Formula & System & Functional & Wiberg bond order from Zr to the ligand's O & Lowest Wiberg bond order from Zr to water & Highest Wiberg bond order from Zr to water \\
\hline
aqueous [Zr(H3SiO4)2(H2O)6]²⁺ & dodecahedral, singlet, ligand bound by 2 O, protonated at O ×6; ligand, in any protonation state: silicate & ωB97M-V/SMD//B3LYP-D4 with no outer waters & 0.80 & 0.29 & 0.35 \\